DFT results

Calculations on tetragonal ordered In₀.₅Al₀.₅P (P-4m2) (uniaxially strained by +1% along [001]) with SevenNet-0 (machine-learned potential) yield a ΔE vs. the undeformed cell of 0.483 meV/atom and a uniaxial stress (+ tensile, − compressive) of 0.663 GPa.
Calculations on cubic Li₃VTe₄ (Pm-3m) with DFT-PBEsol yield an enthalpy of formation of 0.06 eV per atom.